Computed values

ZnCa2N2 in I4/mmm (ion: Li, by: interstitial, directions: 1) was studied in r²SCAN (on a learned potential's structures, which DFT didn't relax again where its forces were small, with any size correction from that potential's own relaxations), where its interstitial Li migration barrier along the lowest-energy path equals 0.636 eV.